{"compound": "Ga3PSb2", "space_group": "No. 156", "system": "keeping the In3PSb2 lattice", "method": "DFT-PBEsol", "mean distance to the nearest neighbour [Å]": 2.654, "mean distance from the Ga site to its 4 nearest neighbours [Å]": 2.735}
{"compound": "InAlN2", "space_group": "Cm", "system": "+3% uniaxial strain along [100], other dimensions held", "method": "DFT (LDA)", "mean distance to the nearest neighbour [Å]": 1.961, "shortest distance from In to its first shell of neighbours [Å]": 2.096, "longest distance from In to its first shell of neighbours [Å]": 2.170}
{"compound": "SbVAs2F2", "space_group": "No. 187", "system": "(0001)-plane biaxial strain: -4.5%, cell clamped out of plane", "method": "PBE+D3(BJ)", "mean distance to the nearest neighbour [Å]": 2.501, "shortest distance from F to its first shell of neighbours [Å]": 2.411, "longest distance from F to its first shell of neighbours [Å]": 2.411}
{"compound": "Ga3Al2AsSb4", "space_group": "No. 44", "system": "+6.75% shear deformation between [100] and [001]", "method": "DFT-PBEsol", "mean distance to the nearest neighbour [Å]": 2.582, "shortest distance from Sb to its first shell of neighbours [Å]": 2.602, "longest distance from Sb to its first shell of neighbours [Å]": 2.689}
{"compound": "MgZn2S3", "space_group": "No. 31", "system": "keeping the MgCd2S3 lattice", "method": "DFT-PBEsol", "mean distance to the nearest neighbour [Å]": 2.457, "mean distance from the Zn site to its 4 nearest neighbours [Å]": 2.464}
{"compound": "FeO4", "space_group": "No. 15", "system": "keeping the RuO4 lattice", "method": "r2SCAN+D3(BJ)", "mean distance to the nearest neighbour [Å]": 1.592, "mean distance from the Fe site to its 4 nearest neighbours [Å]": 1.592}
{"compound": "Hf3C2", "space_group": "No. 194", "method": "DFT (r2SCAN)", "remark": "doubtful", "mean distance to the nearest neighbour [Å]": 2.236, "lattice constant c [Å]": 16.31}
{"compound": "GaAlS3", "space_group": "No. 12", "system": "keeping the GaAlSe3 lattice", "method": "DFT-PBE", "mean distance to the nearest neighbour [Å]": 2.424, "mean distance from the S site to its first shell of neighbours [Å]": 2.509}
{"compound": "Zr3Si3N8", "space_group": "R3", "system": "+1% uniaxial strain along [0001], other dimensions held", "method": "DFT-PBE", "mean distance to the nearest neighbour [Å]": 1.818, "shortest distance from Si to its first shell of neighbours [Å]": 1.716, "longest distance from Si to its first shell of neighbours [Å]": 1.834}
{"compound": "InGaSSe", "system": "sheet, +1.5% biaxial strain in its plane", "method": "DFT-PBEsol", "mean distance to the nearest neighbour [Å]": 2.508, "height between the outermost atoms [Å]": 4.963, "shortest distance from Ga to its first shell of neighbours [Å]": 2.414, "longest distance from Ga to its first shell of neighbours [Å]": 2.609}
{"compound": "Sr2RuNbO6", "space_group": "C2/m", "system": "+2% uniaxial strain along [010], other dimensions held", "method": "DFT-PBEsol", "mean distance to the nearest neighbour [Å]": 2.110, "shortest distance from Nb to its first shell of neighbours [Å]": 1.972, "longest distance from Nb to its first shell of neighbours [Å]": 1.992}
{"compound": "MoSTe", "space_group": "No. 160", "system": "(0001)-plane biaxial strain: -2.4%, cell clamped out of plane", "method": "r2SCAN+D3(BJ)", "mean distance to the nearest neighbour [Å]": 2.501, "shortest distance from Mo to its first shell of neighbours [Å]": 2.403, "longest distance from Mo to its first shell of neighbours [Å]": 2.696}
{"compound": "Hf4CN", "space_group": "No. 13", "system": "keeping the Ti4CN lattice", "method": "DFT-PBE", "mean distance to the nearest neighbour [Å]": 2.094, "mean distance from the Hf site to its 3 nearest neighbours [Å]": 2.120}
{"compound": "TiC (titanium carbide)", "space_group": "No. 225", "system": "keeping the VC lattice", "method": "DFT-PBE", "mean distance to the nearest neighbour [Å]": 2.079, "mean distance from the Ti site to its 6 nearest neighbours [Å]": 2.079}
{"compound": "AgGaSeTe", "system": "freestanding sheet", "method": "DFT-PBEsol", "mean distance to the nearest neighbour [Å]": 2.543, "height between the outermost atoms [Å]": 5.516, "lattice constant a [Å]": 3.668, "mean distance from the Ag site to its 4 nearest neighbours [Å]": 2.704}
{"compound": "CaCdAsI", "space_group": "No. 25", "system": "keeping the CaMgAsI lattice", "method": "DFT-PBE", "mean distance to the nearest neighbour [Å]": 2.745, "mean distance from the Cd site to its 2 nearest neighbours [Å]": 2.544}